Simulation summary

| Formula | Symmetry | Case | Theory | Orientationally averaged κph at T = 300 K from the BTE with MLIP force constants [W m-1 K-1] | Lattice contribution to the thermal conductivity at 300 K, maximum over all directions (Boltzmann transport, machine-learnt potential) [W m-1 K-1] | Lattice thermal conductivity along the least conductive direction at 300 K (BTE, machine-learned potential) [W m-1 K-1] | κL,max/κL,min at 300 K (MLIP, BTE) | Directionally averaged lattice thermal conductivity κL of the isotopically pure crystal at 300 K from the phonon BTE with an ML potential [W m-1 K-1] | Mode-averaged relative phonon linewidth ⟨Γ/ω⟩ (MLFF + BTE, 300 K) [%] |
|---|---|---|---|---|---|---|---|---|---|
| MgAl2TiO6 | R3 | temperature: 300 | Boltzmann equation in PET-MAD, on a structure that the potential relaxed and DFT didn't | 12.66 | 13.30 | 11.37 | 1.17 | 12.75 | 1.37 |
| orthorhombic ZnMgNBr | Pbca | temperature: 300 | Boltzmann equation in PET-MAD, on a structure that the potential relaxed and DFT didn't | 1.19 | 1.35 | 1.10 | 1.22 | 1.20 | 4.29 |
| orthorhombic AuZnRbTe2 | Pbcm | temperature: 300 | Boltzmann equation in PET-MAD, on a structure that the potential relaxed and DFT didn't | 0.40 | 0.53 | 0.23 | 2.25 | 0.40 | 6.38 |
| tetragonal MgSr3BaKAsTe4 | P4/nmm | temperature: 300 | Boltzmann equation in PET-MAD, on a structure that the potential relaxed and DFT didn't | 2.87 | 3.78 | 1.06 | 3.56 | 2.92 | 2.13 |
| trigonal Sn4In7Mg4Y3N18 | P3 | temperature: 300, grain: 50 | Boltzmann equation in PET-MAD, on a structure that the potential relaxed and DFT didn't | 16.95 | 17.09 | 16.88 | 1.01 | 17.27 | 0.60 |
| orthorhombic AlZnSi6PS | Pmn2_1 | temperature: 300, grain: 20 | Boltzmann equation in PET-MAD, on a structure that the potential relaxed and DFT didn't | 22.06 | 28.22 | 16.17 | 1.75 | 22.90 | 0.59 |
| orthorhombic Co2NiCaO6 | Cmcm | temperature: 300 | Boltzmann equation in PET-MAD, on a structure that the potential relaxed and DFT didn't | 27.44 | 37.87 | 7.49 | 5.05 | 28.13 | 0.60 |
| orthorhombic InKSb4 | Pnma | temperature: 300 | Boltzmann equation in PET-MAD, on a structure that the potential relaxed and DFT didn't | 1.08 | 2.19 | 0.48 | 4.58 | 1.09 | 2.16 |
| orthorhombic InBa11Sb3As6 | Iba2 | temperature: 300 | Boltzmann equation in PET-MAD, on a structure that the potential relaxed and DFT didn't | 0.29 | 0.31 | 0.27 | 1.13 | 0.29 | 6.88 |
| orthorhombic BeSi2O5 | Aem2 | temperature: 300 | Boltzmann equation in PET-MAD, on a structure that the potential relaxed and DFT didn't | 10.33 | 11.98 | 7.76 | 1.54 | 10.36 | 1.54 |
| cubic Zn3CdS4 | P-43m | temperature: 300 | Boltzmann equation in PET-MAD, on a structure that the potential relaxed and DFT didn't | 14.10 | 14.10 | 14.10 | 1.00 | 14.92 | 1.50 |
| tetragonal InHg2CuTe4 | I-4 | temperature: 300 | Boltzmann equation in PET-MAD, on a structure that the potential relaxed and DFT didn't | 1.39 | 1.45 | 1.37 | 1.06 | 1.40 | 4.02 |
| orthorhombic SnHfO4 | Cmmm | temperature: 300, grain: 20 | Boltzmann equation in PET-MAD, on a structure that the potential relaxed and DFT didn't | 31.91 | 44.49 | 24.69 | 1.80 | 32.56 | 1.00 |
| rhombohedral NiHgO2 | R-3m | temperature: 300 | Boltzmann equation in PET-OMat, on a structure that the potential relaxed and DFT didn't | 18.75 | 28.27 | 13.99 | 2.02 | 19.19 | 1.61 |
| half-Heusler LiZnAs | F-43m | temperature: 300 | Boltzmann equation in PET-MAD, on a structure that the potential relaxed and DFT didn't | 6.48 | 6.48 | 6.48 | 1.00 | 6.67 | 1.39 |
| trigonal AlMgLiF6 | P-31c | temperature: 300 | Boltzmann equation in PET-MAD, on a structure that the potential relaxed and DFT didn't | 7.77 | 7.99 | 7.67 | 1.04 | 7.81 | 1.80 |